First-principles data

PBEsol on r2SCAN+rVV10 geometries run on a free-standing (-101) film of 8 cation layers cut from monoclinic (P21/c) Hf0.5Zr0.5O2, Hf and Zr in alternate planes, bare (remark: not checked against measurements) finished: surface energy (mean of both faces) = 1.40 J/m2, energy relative to the bulk monoclinic (P21/c) phase = 383.5 meV per cation, magnitude of the difference between its faces' vacuum levels = 0.00 eV
RPBE//rev-vdW-DF2 run on Pt2Si [I4/mmm], (110) surface, outer planes as cut: Si/Pt2/Si/Pt2 at depths of 0.0/1.4/2.8/4.2 Å, axes: 4.0 × 4.0 × 6.0 Å (remark: not checked against measurements) finished: surface energy (at mid-range chemical potentials) = 1.55 J/m2